{"compound": "NaTaSe2", "space_group": "P63/mmc", "system": "neutral Se vacancy", "method": "r2SCAN", "vacancy formation energy of the most electronegative element [eV]": 4.05, "total magnetic moment difference (cell with one vacancy minus perfect cell) [μB]": 0.00}
{"compound": "KGaTeO5", "space_group": "P-1", "system": "neutral O vacancy", "method": "r2SCAN", "vacancy formation energy of the most electronegative element [eV]": 2.24, "total magnetic moment difference (cell with one vacancy minus perfect cell) [μB]": 0.00}
{"compound": "Be2SiON2", "space_group": "Cmc2_1, orthorhombic", "system": "neutral missing oxygen atom (v_O)", "method": "r2SCAN", "vacancy formation energy of the most electronegative element [eV]": 7.92, "total magnetic moment difference (cell with one vacancy minus perfect cell) [μB]": 0.00}
{"compound": "KTcCuH9", "space_group": "Amm2, orthorhombic", "system": "neutral missing hydrogen atom (v_H)", "method": "r2SCAN", "vacancy formation energy of the most electronegative element [eV]": 0.81, "total magnetic moment difference (cell with one vacancy minus perfect cell) [μB]": 1}
{"compound": "La3FeO6", "space_group": "Cmc2_1, orthorhombic", "system": "neutral missing oxygen atom (v_O)", "method": "r2SCAN", "vacancy formation energy of the most electronegative element [eV]": 4.88, "total magnetic moment difference (cell with one vacancy minus perfect cell) [μB]": -2}
{"compound": "tetragonal thallium indium ditelluride", "space_group": "I4/mcm, tetragonal", "system": "neutral missing tellurium atom (v_Te)", "method": "r2SCAN+rVV10", "vacancy formation energy of the most electronegative element [eV]": 2.08, "total magnetic moment difference (cell with one vacancy minus perfect cell) [μB]": 0.00}